First-principles data

Cs2VSe3 in C2/m by DFT (r2SCAN) → formation energy from the elements -1.29 eV/atom